DFT results

At the HSE06+D3 level, PtS₂ (R3̄m, #166) (pressure: 4 GPa) shows a calculated lowest direct band-gap energy E_dir of 2.035 eV.
At the r2SCAN+SOC level, ZrNbMo₂Si₂ (Pmn2₁, #31) shows a ΔEf of -0.65 eV/atom.
According to r²SCAN, Fe₆InGe (P4/mmm, #123) has a net magnetic moment μ of 1.86 Bohr magnetons per atom.
According to LDA, NbCo₄Al₅ (P4/mmm, #123) has an electronic DOS in a window of about ±0.2 eV centered on the Fermi energy of 0.532 states/eV per atom.
At the r²SCAN level, ScAl₆BSb₈ (P3m1, #156) shows a density ρ of 4.291 g/cm3, a nearest-neighbor distance averaged over all atoms of 2.613 Å, a unit-cell parameter a of 4.291 Å, a length of lattice vector c of 28.92 Å and an avg. 1NN shell distance (Sb site) of 2.660 Å.
At the PBEsol level, Hg₂Zn₄S₃Se₃ (P3m1, #156) shows a ΔEf of -0.52 eV/atom.
According to PBEsol, Co₄Cu₅Ni (P2/m, #10) (under uniaxial strain of +0.8% in the [100] direction) has a calculated band gap of 0.00 eV.
At the HSE06 level, ordered Zn₀.₅Cd₀.₅Se₂ (P2₁/c, #14) (+2.25% [001]/[010] shear strain) shows a calculated lowest direct band-gap energy E_dir of 1.838 eV, an energy relative to the unstrained structure of 1.114 meV/atom and a σ_shear of 0.697 GPa.
At the r²SCAN level, Y₄P₃Bi (Pm3̄m, #221) (pressure: 1 GPa) shows a 589 nm reflectivity of 36.23 %, a real refractive index (589 nm) of 3.253, an absorption index k at 589 nm of 1.522, a real refractive index (193 nm) of 1.687 and an absorption index k at 193 nm of 2.057.
At the PBEsol+DMFT level, TiZrVTe6 (Cm) shows a largest lasting magnetic moment of any d shell in the paramagnetic regime of 1.805 Bohr magnetons, a max. d-shell μ_inst of 2.427 Bohr magnetons and a m*/m_band of 2.520.
At the HSE06 level, Mg4Zr3TiO12 (P4/mmm) (at 2 GPa) shows a calculated band gap of 1.51 eV.
According to r²SCAN, NbGeO₄ (Cmmm, #65) (biaxial ε∥ = -2%, (001) plane) has a volume per atom of 10.3 Å^3/atom.
According to r²SCAN, BaAgAuSiTe3Se (P1) has an electron effective mass of 0.38 m_0.
At the PBEsol level, ordered Al₀.₈Ga₀.₂P (I4̄, #82) shows a bulk modulus of 86 GPa.
According to PBEsol, BaIrRhO₆ (P312, #149) (pressure: 4 GPa) has a volume per atom of 14.0 Å^3/atom.
At the r²SCAN level, Sc₄BiSe₃ (P2/c, #13) shows a density ρ of 5.898 g/cm3, a nearest-neighbor distance averaged over all atoms of 2.726 Å, a unit-cell parameter a of 6.884 Å, a unit-cell edge length b of 7.921 Å, a length of lattice vector c of 6.849 Å and a ∠(a, c) of the conventional cell of 109.4 °.